crystal, space group, case, functional, energy of the defect's acceptor level (E_VBM = 0) [eV], "min(E_T − E_V, E_C − E_T) for the deepest defect level [eV]"
Ca3SbBO3, P63/mmc, interstitial N, "r2SCAN, against HSE06's band edges", 0.79, 0.79
Ruddlesden-Popper Sr2TiO4, I4/mmm, Ga_Ti, "r2SCAN, against HSE06's band edges", 0.74, 0.74